Calculated properties

| Crystal | Theory | Result |
|---|---|---|
| NV⁻ center in diamond under (+2, +0.6, 0)% strain | PBE (216 sites) | zero-field splitting D 2102 MHz; dipolar coupling b of ¹³C at C1 26.4 MHz |
| NV (charge state −1, cap = Ge, side = back = Sn) in zinc-blende SiC with strain components (0%, +2%, +2%) | PBE (216 sites) | zero-field splitting D 977.3 MHz; rhombic splitting E 5.99 MHz; contact coupling a of ¹³C at C1 114 MHz; dipolar coupling b of ¹³C at C1 19.4 MHz |
| VV⁰ defect with side-site Ge in 3C-SiC strained by (−0.5%, +1.4%, −1%) | PBE (216 sites) | zero-field splitting D 927.6 MHz; contact coupling a of ¹³C at C1 70.7 MHz; dipolar coupling b of ¹³C at C1 21.1 MHz |